Calculated properties

Formula & Space group & Case & Theory & Remark & Result & observed \\
\hline
NiFe & - & (110) film, about 10 Å thick ({110} on the underlying cubic axes), with Co for the outermost Fe & HSE12s & - & density of states within about 0.2 eV of the Fermi level 0.217 states/eV per atom; spin polarisation near the Fermi level -6.44 %; largest spin moment on one atom 3.334 μB & - \\
YIrGa & Pnma & Sc substituting for Y, 1 in 8 & r²SCAN+SOC & - & density of states within about 0.4 eV of the Fermi level 0.545 states/eV per atom & - \\
Ba2PdZn4Ge3 & C222 & - & DFT (PBEsol) & - & density of states within about 0.4 eV of the Fermi level 0.290 states/eV per atom & - \\
NiAlS2 & I-42d & - & DFT (LDA) & doubtful: it includes the strain energy of another functional's geometry & formation energy -0.90 eV per atom & - \\
La2Cu2O5 & #55 & Y_{La} defect, 1 in 8 & hybrid DFT (HSE06) & - & density of states within about 0.4 eV of the Fermi level 0.177 states/eV per atom & - \\
NaAg3HfS4 & #215 & neutral Ag_{S} defect, 36-atom cell & hybrid DFT (HSE06) & - & calculated widest gap near the Fermi level 2.172 eV; calculated gap between filled and empty levels 0.000 eV; net spin moment of the cell 1 μB; largest spin moment on one atom 0.151 μB & - \\
Ca2IrPtN2 & #47 & - & DFT (PBEsol) & - & density of states within about 0.4 eV of the Fermi level 0.327 states/eV per atom & - \\
MgAlInTe4 & #40 & - & hybrid DFT (HSE06) & - & density 4.687 g/cm³; mean distance to the nearest neighbour 2.681 Å; lattice constant a 8.698 Å; lattice constant b 8.768 Å; lattice constant c 12.57 Å; mean distance from Al to its 4 nearest neighbours 2.665 Å & - \\
Sr2CaPt7Si2 & C2/m & K substituting for Sr, 1 in 6 & DFT (r2SCAN) & - & lattice constant a 9.722 Å; lattice constant b 5.612 Å; lattice constant c 8.854 Å; mean distance from the doped site to its 16 nearest neighbours 3.362 Å; change in volume per atom 0.118 % & - \\
(110)-oriented TaPt surface & #129 & 14.2 Å film & DFT (LDA) & doubtful: it includes the strain energy of another functional's geometry & surface energy 2.55 J/m² & - \\
Lu12AsPS8 & Amm2 & - & PET-OMAD-S (machine-learned potential) & doubtful: the cell and its end members may not have kept one structure & energy of mixing from Lu6AsS4 and Lu6PS4 in the Cmcm structure 0.320 meV/atom & - \\
(11-20)-oriented RbKZn2P2 surface & #164 & 8.1 Å film & DFT (PBEsol) & - & surface energy 0.53 J/m² & - \\
Cd8S5SeTe2 & #25 & Cu_{Cd} defect (site 1 of 6), 1 in 16 & hybrid DFT (HSE06) & doubtful: it includes the strain energy of another functional's geometry & substitution energy 1.49 eV & - \\
(100)-oriented YZn4Ga2 surface & #65 & 10.1 Å film & DFT (PBEsol) & - & density of states within about 0.2 eV of the Fermi level 0.382 states/eV per atom & - \\
LaGa3 & #194 & neutral v_{Ga} defect, 24-atom cell, Ga-rich & PET-MAD-S 1.6 (machine-learned potential) & - & formation energy 0.90 eV & - \\
Mg3CdS4 & #215 & Cl_{S} defect, 1 in 16 & hybrid DFT (HSE06) & - & calculated widest gap near the Fermi level 3.431 eV; calculated gap between filled and empty levels 0.000 eV & - \\
K3NaP2O6F2 & #164 & neutral Li_{i} defect, 28-atom cell & DFT (r2SCAN) & - & largest shift of a host atom 1.349 Å & - \\
(11-20)-oriented Hf4AuGaN2 surface & #187 & 4.8 Å film & hybrid DFT (HSE06) & doubtful: it includes the strain energy of another functional's geometry & surface energy 1.96 J/m² & - \\
(11-20)-oriented La4AuAg2Ga surface & #166 & 7.9 Å film & PET-OMat-S (machine-learned potential) & - & surface energy 0.67 J/m² & - \\
(010)-oriented Zr2Ti3Si4 surface & #14 & 13.5 Å film & hybrid DFT (HSE06) & - & density of states within about 0.2 eV of the Fermi level 0.500 states/eV per atom & - \\
In2Ga5PAs6 & R3m & - & DFT (LDA) & - & calculated gap between filled and empty levels 0.000 eV & - \\
Ba2NiBiO6 & I4/mmm & - & vdW-DF-C09 & doubtful & density of states within about 0.4 eV of the Fermi level 0.787 states/eV per atom & - \\
(001)-oriented NaO2 surface & #205 & 10.9 Å film & DFT (PBEsol) & - & work function 4.28 eV & - \\
HfFe6Ga6 & Immm & neutral Fe vacancy (site 2 of 2), 26-atom cell & DFT (r2SCAN) & - & density of states within about 0.4 eV of the Fermi level 0.510 states/eV per atom; spin polarisation near the Fermi level -12.21 %; net spin moment of the cell 25.4 μB; largest spin moment on one atom 2.658 μB & - \\
NiI3 & #148 & - & SevenNet-0 (machine-learned potential) & doubtful: it includes the strain energy of another functional's geometry & formation energy -0.26 eV per atom & - \\
rutile (TiO2) & - & - & HISS & - & calculated widest gap near the Fermi level 4.099 eV; calculated gap between filled and empty levels 4.099 eV & band gap = 3.03 eV (rutile, bulk) \\
Cr6N2AsP & #121 & - & hybrid DFT (HSE06) & doubtful & volume 11.5 Å³ per atom & - \\
AlB2-type PuB2 & #191 & N_{B} defect, 1 in 24 & DFT (LDA) & not the ground state & density of states within about 0.4 eV of the Fermi level 1.620 states/eV per atom; spin polarisation near the Fermi level 66.33 %; net spin moment of the cell 45.34 μB; largest spin moment on one atom 3.562 μB & - \\
Sr2SnO4 & #64 & Ti_{Sn} defect, 1 in 4 & r²SCAN+rVV10 & - & substitution energy -4.78 eV & - \\
(10-10)-oriented Ti2Ni3Cu3 surface & #155 & 5.9 Å film & DFT (PBEsol) & - & calculated band gap 0.00 eV & - \\
SrMgPdZn & #160 & neutral Pd_{Mg} defect, 32-atom cell & DFT (r2SCAN) & - & density of states within about 0.4 eV of the Fermi level 0.434 states/eV per atom & - \\
(100)-oriented In4GeS3 surface & #59 & 5.5 Å film & HISS & doubtful: this k-mesh is coarse for a metal & ionization energy 5.09 eV & - \\